Within DFT-PBEsol, InScN2 (space group R3m) is found to have a ΔEf of -0.8 eV atom⁻¹.
Ti3VC2Ga2 (space group P3m1) was studied in MS1, where its ΔEf equals -0.7 eV atom⁻¹.